First-principles data

Compound; Space group; System; Method; Remark; Result
Cu2Cr3GeS8; R-3m; at 600 K; r²SCAN; -; "frequency below which heat is carried in 100 nm grains (50%) 66 cm-1; frequency below which heat is carried in 100 nm grains (90%) 152 cm-1"
Na2O2 (sodium peroxide); #189; -; r²SCAN; -; "nearest neighbours (O–O) 1.52 Å; nearest neighbours (Na–O) 2.29 Å"
KMgIrCl6; #163; at 300 K; r²SCAN+rVV10; -; "median speed (heat carriers along the worst direction) 0.93 km/s; median lifetime (heat carriers along the worst direction) 6.0 ps"
RbCO2N5; Cc; electrons; r²SCAN with spin–orbit coupling; The electrons are so heavy that they may hop rather than move in bands, which the calculation assumes; "highest power factor over relaxation time (300 K) 6.4 ×10¹⁰ W/(m K² s); highest power factor over relaxation time (600 K) 5.3 ×10¹⁰ W/(m K² s); highest power factor over relaxation time (900 K) 4.2 ×10¹⁰ W/(m K² s)"